Q: What does r2SCAN give for NaTaO2 in R3m, no. 160?
A: The formation enthalpy is -2.4 eV atom⁻¹.

Task: estimate the r2SCAN+rVV10 result for NaCaAu2Sb2 in P3m1, no. 156.
Answer: magnetization M 0.0 Bohr magnetons per atom

Task: estimate the r2SCAN+U result for CePO4 in I4_1/a, no. 88.
Answer: formation enthalpy -3.3 eV atom⁻¹
Measurements on CePO4 (monazite, P21/c) find a formation enthalpy of -1942.6 kJ/mol (298 K).

Q: What does r2SCAN give for Li2Mn3Cl2F8 in Cm, no. 8?
A: The D_calc is 3.10 g/cm3, the formation energy ΔE_cp relative to the most competing phases is 60 meV per atom and the atomisation energy per atom is 4.15 eV atom⁻¹.

Q: What does PBEsol, harmonic give for NaTa(BO3)2 in R-3, no. 148?
A: The lowest non-acoustic phonon frequency at Γ using the PBEsol functional (negative values denote imaginary modes) is 142 cm^-1, the highest Γ-point phonon frequency without LO-TO splitting (PBEsol) is 1224 cm^-1, the min ω_ph(q) over cell-doubling q (PBEsol, < 0 if imaginary) is 36 cm^-1, the most negative phonon frequency (PBEsol, 0 if no imaginary modes) is 0 cm^-1, the maximum phonon frequency (PBEsol) is 1410 cm^-1 and the PBEsol mean phonon frequency ⟨ω⟩ is 508 cm^-1.

Q: What does r2SCAN give for Hf2Nb2BC3 in P4/mmm?
A: The formation enthalpy is -0.8 eV atom⁻¹.

Q: What does r2SCAN+rVV10 give for LaBiOSe2 in P4/nmm, no. 129?
A: The magnetization M is 0.0 Bohr magnetons per atom.

Task: estimate the r2SCAN result for Cr2V3Se6 in R3, no. 146.
Answer: formation enthalpy -1.0 eV atom⁻¹

Q: What does r2SCAN give for ThBe2Ge2 in P4/nmm, no. 129?
A: The computed electronic band gap is 0.0 eV.

Task: estimate the optB86b-vdW result for BiAlO3 in Cm, no. 8.
Answer: formation enthalpy -2.3 eV atom⁻¹

Task: estimate the PBE result for InZrF5 in P4mm, no. 99.
Answer: formation enthalpy -3.1 eV atom⁻¹

Task: estimate the r2SCANh result for Sr2TaO3N in Cmcm, no. 63.
Answer: computed E_g^dir 2.00 eV, computed band gap including spin-orbit coupling 1.98 eV, D_calc 6.76 g/cm3 and formation energy ΔE_cp relative to the most competing phases -32 meV per atom

Q: What does HSE06 give for Tl4SnSe3S in Cc, no. 9?
A: The computed electronic band gap is 1.8 eV.

Task: estimate the r2SCAN result for Pb2ZnSi2O7 in P-42_1m, no. 113.
Answer: magnetization M 0.0 Bohr magnetons per atom

Task: estimate the r2SCAN+U result for La2NiPtO6 in R-3.
Answer: max. atomic moment 1.66 μB, magnetization 0.00 T and energy change from FM to the most stable non-FM ordering -9 meV per magnetic atom

Q: What does r2SCAN give for VCo3 in Fm-3m, no. 225?
A: The magnetization M is 1.3 Bohr magnetons per atom.